formula  system  functional  zero-point correction to the activation barrier (from the adsorbed state) [eV]  zero-point correction to the transition-state energy (relative to the separated reactants) [eV]  zero-point correction to the adsorption energy before reaction [eV]  zero-point correction to the reaction energy (from the separated reactants to the product) [eV]
Si(110) (rest of the surface covered with H)  reaction Si2Cl6(g) → Si2Cl5* + Cl* (dissociative adsorption) at two bonded surface atoms (bare Si and bare Si), slab area 1.25 nm² per cell  r2SCAN+rVV10  0.01  0.01  0.01  0.04